At the DFT-PBEsol level, B GB diffusion, Σ5 (001) twist boundary in fcc Ir (remark: the same calculation in r2SCAN missed its lab check; may depend on the cell's width) shows an interstitial B migration energy along [310] of 1.72 eV.